Computed values

Compound & Symmetry & Method & ε$_2$^inter(3 eV) & ε$_2$^inter(5 eV) \\
\hline
LaSc2ZrO & P4/mmm & r2SCAN & 10 & 7.8 \\